According to PBEsol on HSE06 geometries, Ga replacing Hf adjacent to W replacing Hf in HfZrO4 (HZO) (space group Pc) (polar orthorhombic phase, Hf and Zr in alternate (001) planes, charge -1, spin 1, about C1 symmetry, nucleus: W with 7 O at 1.99 to 2.30 Å, part of the defect and with the most spin) (remark: transition-metal guests' couplings missed their lab check; the orbital term is left out, and may be large; the isotropic part lacks core polarization) has a b(¹⁸³W) (hyperfine tensor with A∥ = a + 2b) of 9.23 MHz.